Simulation summary

Calculations on AlMe2(OiPr) adsorbed on hydroxylated hexagonal La2O3(0001), with 10.0 OH per nm² (undissociated, 0.83 molecules/nm²) with ωB97M-V//r2SCAN+rVV10 (remark: not checked against measurements; one of several forms of this termination; counts from the monomer, though the vapour can be largely dimers; the surface is metastable, as it has a lower form) yield an adsorption energy (negative if bound) of -2.96 eV.
Calculations on a Ga atom (bonded to 4 O at 1.83 to 1.85 Å) in amorphous InGaZnO4 (cooled at 270 K/ps) (defect-free, quenched sample 1) with r2SCAN with semicore states (remark: such values missed their lab check; a learned potential made the glass) yield a quadrupole coupling C_Q of ⁷¹Ga of -15.8 MHz.
With RPBE//rev-vdW-DF2, we obtain for the reaction Co(EtCp)* → Co* + (EtCp)* on Co(0001) (remark: the saddle has no imaginary mode on a rigid slab) an activation barrier from the adsorbed reactant of 1.38 eV.
With scalar-relativistic r2SCAN, we obtain for the isolated neutral Cu–Rb diatomic system (zero of energy at infinitely separated atoms, lowest electronic state obtained) (remark: not checked against measurements) an interaction energy (1.2 Å apart) of 44.95 eV, an interaction energy (1.3 Å apart) of 28.73 eV, an interaction energy (1.4 Å apart) of 18.27 eV, an interaction energy (1.5 Å apart) of 11.52 eV, an interaction energy (1.6 Å apart) of 7.168 eV and an interaction energy (1.8 Å apart) of 2.486 eV.